compound  space group  functional  result
BaPt5Ga2  Immm  r2SCAN  electrons per atom (filled shells, Ga 4p) 2.2; band centre from the Fermi level (filled shells, Ga 4p) -4.29 eV
LaEu2Rh  Cmcm  r2SCAN  states at the Fermi level 0.59 per eV per atom
CaVP2O7  P21/c, No. 14  r²SCAN+U  electron effective mass 0.53 m_e
Cu2V2O7 (copper pyrovanadate)  C2/c, No. 15  r²SCAN+U  nearest neighbours (V–O) 1.65 Å; nearest neighbours (Cu–O) 1.90 Å
BaCu3Al2  Cmcm, No. 63  r2SCAN  nearest neighbours (Cu–Al) 2.52 Å; nearest neighbours (Ba–Cu) 3.25 Å
SrCa3Pt  Cmmm, No. 65  r2SCAN  states at Fermi level with spin-orbit coupling 0.69 per eV per atom
K3Co(CN)6  P21/c  r2SCAN  electron density of states mass 20 m_e; effective density of conduction states at 300 K 2.3e+21 per cm³; distance to the next conduction band 0.00 eV; hole mass 14 m_e; hole density of states mass 14 m_e; effective density of valence states at 300 K 1.3e+21 per cm³
Y3GaS  Cmcm, No. 63  r²SCAN+rVV10  elastic constant (C44) 30.3 GPa; elastic constant (C55) 44.0 GPa; elastic constant (C66) 66.1 GPa
Li2CuFeO4  P2/m, No. 10  r²SCAN+U  energy above hull 25 meV/atom; density 4.62 g/cm³
V10Si6B  P-31m, No. 162  r2SCAN  mean interband ε2 from 800 to 2500 nm 45
Y8Sn3Te4Se  R-3m, No. 166  r²SCAN+rVV10  interband ε2 (0.5 eV) 4.8; interband ε2 (0.75 eV) 4.6; interband ε2 (1 eV) 6.8; interband ε2 (1.25 eV) 8.8; interband ε2 (1.5 eV) 9.9; interband ε2 (2 eV) 9.5
CaCu3Ir4O12  Im-3, No. 204  r2SCAN  electrons per atom (filled shells, Cu 3d) 9.2; band centre from the Fermi level (filled shells, Cu 3d) -2.96 eV; electrons per atom (filled shells, Ir 5d) 6.8; band centre from the Fermi level (filled shells, Ir 5d) -3.63 eV; electrons per atom (filled shells, O 2p) 5.0; band centre from the Fermi level (filled shells, O 2p) -5.06 eV